First-principles data

## Mg$_2$SiGeSe$_6$ [R3]
BLYP results
ΔH$_{mix}$ relative to MgGeSe$_3$ (R-3) and MgSiSe$_3$ (R-3): 1.891 meV per atom